First-principles data

| Compound | Symmetry | Theory | Shear modulus [GPa] | Young's modulus [GPa] |
|---|---|---|---|---|
| AlTaZr$_{2}$C$_{2}$ | P6$_{3}$/mmc | DFT-r2SCAN | 119 | 289 |
| Ca$_{4}$Ba$_{3}$H$_{12}$BrCl | P$\bar{6}$ | DFT-r2SCAN | 22 | 57 |
| TcSn$_{4}$Ti$_{15}$O$_{40}$ | P$\bar{1}$ | DFT-r2SCAN | 103 | 263 |
| Bi$_{2}$Y$_{2}$O | C2/m | r2SCAN+rVV10 | 31 | 78 |
| Sc5SiSe4 | I4/m | r2SCAN+rVV10 | 54 | 133 |
| SnCrTe$_{2}$ | R$\bar{3}$m | r2SCAN+rVV10 | 30 | 76 |
| tantalum(IV) telluride | R3m | r2SCAN+D4 | 23 | 56 |
| Ti$_{3}$GeO$_{8}$ | C222 | DFT-r2SCAN | 69 | 185 |
| GaBeAgTe$_{3}$ | Cc | r2SCAN+rVV10 | 23 | 61 |
| LiInSe2 | I41/amd | r2SCAN+rVV10 | 32 | 79 |
| ULa$_{2}$O$_{6}$ | P2$_{1}$2$_{1}$2$_{1}$ | DFT-r2SCAN | 37 | 100 |
| SnAu$_{2}$BaSe$_{4}$ | P$\bar{4}$2$_{1}$c | DFT-r2SCAN | 11 | 30 |